Simulation summary

At the harmonic transition-state theory on r²SCAN+rVV10//rev-vdW-DF2 level, the reaction Mo(N(CH3)2)3* → Mo(N(CH3)2)2* + N(CH3)2* on Mo(111) (remark: the same calculation in rev-vdW-DF2 missed its lab check on barriers) shows a log10(kf/s⁻¹) at 200 °C of 12.0, a log10(kf/s⁻¹) at 300 °C of 12.1, a log10(kf/s⁻¹) at 400 °C of 12.3 and a log10 of the reverse rate constant in s⁻¹ at 300 °C, per site at unit coverages of 5.3.
At the harmonic transition-state theory on optB88-vdW//rev-vdW-DF2 level, the reaction hfac* → CF3C(O)CC(CF3)O* + H* on Rh(211) (hfac: hexafluoroacetylacetonate) (remark: the same calculation in rev-vdW-DF2 missed its lab check on barriers) shows a log10(kf/s⁻¹) at 200 °C of 5.0, a log10(kf/s⁻¹) at 300 °C of 6.5, a log10(kf/s⁻¹) at 400 °C of 7.6 and a log10 of the reverse rate constant in s⁻¹ at 300 °C, per site at unit coverages of 8.9.
According to harmonic transition-state theory on RPBE//rev-vdW-DF2, OH* → H* + O* on I-precovered Ru(0001) (5.9 I/nm²) (slab area 1.02 × 10⁻¹⁴ cm² per cell) has a log10(kf/s⁻¹) at 200 °C of -0.8, a log10(kf/s⁻¹) at 300 °C of 1.5, a log10(kf/s⁻¹) at 400 °C of 3.1 and a log10 of the reverse rate constant in s⁻¹ at 300 °C, per site at unit coverages of 1.7.
According to harmonic transition-state theory on RPBE//rev-vdW-DF2, the COH* → OH* + C* step on the tetragonal MoSi2(112) surface with Si termination has a log10(kf/s⁻¹) at 200 °C of 0.3, a log10(kf/s⁻¹) at 300 °C of 2.4 and a log10(kf/s⁻¹) at 400 °C of 4.0.
According to harmonic transition-state theory on r²SCAN+rVV10//rev-vdW-DF2, *SiH(CH3)3 → *Si(CH3)3 + *H over Co(0001) (remark: the same calculation in rev-vdW-DF2 missed its lab check on barriers; the path may rise further; it probably has a faster way to split; only an estimate, as no saddle converged) has a log10(kf/s⁻¹) at 200 °C of 8.4, a log10(kf/s⁻¹) at 300 °C of 9.0, a log10(kf/s⁻¹) at 400 °C of 9.4, a log10 of the reverse rate constant in s⁻¹ at 300 °C, per site at unit coverages of -0.4 and a log10 of the reactive uptake coefficient per gas-surface collision at T = 300 °C of -2.2.
At the harmonic transition-state theory on r²SCAN+rVV10//rev-vdW-DF2 level, the surface reaction CO2_ads → CO_ads + O_ads on Ir(111) with 3.9 × 10¹⁴ cm⁻² of preadsorbed CH (slab area 1.03 × 10⁻¹⁴ cm² per cell) (remark: the same calculation in rev-vdW-DF2 missed its lab check on clean surfaces' barriers) shows a log10(kf/s⁻¹) at 200 °C of 3.5, a log10(kf/s⁻¹) at 300 °C of 4.7, a log10(kf/s⁻¹) at 400 °C of 5.6, a log10 of the reverse rate constant in s⁻¹ at 300 °C, per site at unit coverages of 2.0 and a log10 of the reactive sticking probability at 300 °C, assuming no blocking by the layer of -6.8.
At the harmonic transition-state theory on r²SCAN+rVV10//rev-vdW-DF2 level, the surface reaction Si3H8* + Cl* → SiH3SiH2SiH2* + HCl* on the Si-terminated NbSi2(10-12) surface (remark: the same calculation in rev-vdW-DF2 missed its lab check on barriers; a lower path, on which other bonds change too, may exist) shows a common logarithm of the rate constant of the forward reaction in s⁻¹ per site, at 200 °C and unit coverages of -8.2, a common logarithm of the rate constant of the forward reaction in s⁻¹ per site, at 300 °C and unit coverages of -4.2, a common logarithm of the rate constant of the forward reaction in s⁻¹ per site, at 400 °C and unit coverages of -1.4 and a log10 of the reverse rate constant in s⁻¹ at 300 °C, per site at unit coverages of 3.0.
According to harmonic transition-state theory on rev-vdW-DF2, the dissociation of adsorbed CH3CH2CH2CH2 into adsorbed CH3CH2CH2CH and H on the Al/Ni-terminated NiAl(110) surface (remark: this method missed its lab check on barriers) has a log10(kf/s⁻¹) at 200 °C of 6.2, a log10(kf/s⁻¹) at 300 °C of 7.4, a log10(kf/s⁻¹) at 400 °C of 8.3 and a log10 of the reverse rate constant in s⁻¹ at 300 °C, per site at unit coverages of 8.9.
At the harmonic transition-state theory on rev-vdW-DF2 level, the reaction Al(C2H5)2(EtCp)* → Al(C2H5)2* + (EtCp)* on Al/Co-terminated CoAl(110) (remark: this method missed its lab check on barriers) shows a log10(kf/s⁻¹) at 200 °C of 8.3, a log10(kf/s⁻¹) at 300 °C of 9.3, a log10(kf/s⁻¹) at 400 °C of 10.1, a log10 of the reverse rate constant in s⁻¹ at 300 °C, per site at unit coverages of 8.6 and a log10 of the reactive uptake coefficient per gas-surface collision at T = 300 °C of 0.0.
According to harmonic transition-state theory on rev-vdW-DF2, CHCHCHC* → CHCHC* + CH* on Co/Si-terminated CoSi(100) (remark: this method missed its lab check on barriers) has a log10(kf/s⁻¹) at 200 °C of -1.8, a log10(kf/s⁻¹) at 300 °C of 0.9, a log10(kf/s⁻¹) at 400 °C of 2.8 and a log10 of the reverse rate constant in s⁻¹ at 300 °C, per site at unit coverages of 5.3.
At the harmonic transition-state theory on r²SCAN+rVV10//rev-vdW-DF2 level, TiN(100), N/Ti-terminated: CO* → C* + O* (remark: the same calculation in rev-vdW-DF2 missed its lab check on barriers) shows a log10(kf/s⁻¹) at 200 °C of -4.2, a log10(kf/s⁻¹) at 300 °C of -1.5, a log10(kf/s⁻¹) at 400 °C of 0.4, a log10 of the reverse rate constant in s⁻¹ at 300 °C, per site at unit coverages of 2.6 and a log10 of the reactive uptake coefficient per gas-surface collision at T = 300 °C of -9.1.
According to harmonic transition-state theory on rev-vdW-DF2, dissociation of adsorbed SiH3Cl into SiH2Cl* and H* on Si-terminated CoSi2(111) (remark: this method missed its lab check on barriers; DFT didn't follow the whole path) has a log10(kf/s⁻¹) at 200 °C of 9.4, a log10(kf/s⁻¹) at 300 °C of 10.0, a log10(kf/s⁻¹) at 400 °C of 10.4, a log10 of the reverse rate constant in s⁻¹ at 300 °C, per site at unit coverages of 1.8 and a log10 of the reactive uptake coefficient per gas-surface collision at T = 300 °C of -2.8.
At the harmonic transition-state theory on RPBE//rev-vdW-DF2 level, the dissociation of Al(CH3CH(CH2)CH3)Br2* into Al(CH3CH(CH2)CH3)Br* and Br* on Al-terminated γ-TiAl(110) shows a log10(kf/s⁻¹) at 200 °C of 11.6, a log10(kf/s⁻¹) at 300 °C of 11.8, a log10(kf/s⁻¹) at 400 °C of 11.9, a log10 of the reverse rate constant in s⁻¹ at 300 °C, per site at unit coverages of 11.4 and a log10 of the reactive uptake coefficient per gas-surface collision at T = 300 °C of -0.1.
At the harmonic transition-state theory on optB88-vdW//rev-vdW-DF2 level, the surface reaction MoCl2* + H* → MoCl* + HCl* on the Si-terminated Mo5Si3(110) surface (remark: the same calculation in rev-vdW-DF2 missed its lab check on barriers; only an estimate, as no saddle converged) shows a common logarithm of the rate constant of the forward reaction in s⁻¹ per site, at 200 °C and unit coverages of -7.1, a common logarithm of the rate constant of the forward reaction in s⁻¹ per site, at 300 °C and unit coverages of -3.1, a common logarithm of the rate constant of the forward reaction in s⁻¹ per site, at 400 °C and unit coverages of -0.3 and a log10 of the reverse rate constant in s⁻¹ at 300 °C, per site at unit coverages of 12.6.
According to harmonic transition-state theory on rev-vdW-DF2, the reaction SiF3I* → SiF2I* + F* on Si-terminated tetragonal WSi2(112) (remark: this method missed its lab check on barriers) has a log10(kf/s⁻¹) at 200 °C of 3.5, a log10(kf/s⁻¹) at 300 °C of 5.1, a log10(kf/s⁻¹) at 400 °C of 6.2, a log10 of the reverse rate constant in s⁻¹ at 300 °C, per site at unit coverages of -4.9 and a log10 of the reactive uptake coefficient per gas-surface collision at T = 300 °C of -8.2.
At the harmonic transition-state theory on rev-vdW-DF2 level, the reaction Ti(cyclo[CCHCHCHCH])* → Ti* + cyclo[CCHCHCHCH]* on Si-terminated C49-TiSi2(021) (axes a < c < b) (remark: this method missed its lab check on barriers) shows a log10(kf/s⁻¹) at 200 °C of -10.9, a log10(kf/s⁻¹) at 300 °C of -6.7, a log10(kf/s⁻¹) at 400 °C of -3.7 and a log10 of the reverse rate constant in s⁻¹ at 300 °C, per site at unit coverages of 5.0.
According to harmonic transition-state theory on r²SCAN+rVV10//rev-vdW-DF2, the reaction CF3C(O)CC(O)CF(O)O* → CF3C(O)CCO* + OCFO* on Cu(111) (remark: the same calculation in rev-vdW-DF2 missed its lab check on barriers) has a log10(kf/s⁻¹) at 200 °C of 6.4, a log10(kf/s⁻¹) at 300 °C of 7.7, a log10(kf/s⁻¹) at 400 °C of 8.5 and a log10 of the reverse rate constant in s⁻¹ at 300 °C, per site at unit coverages of -3.6.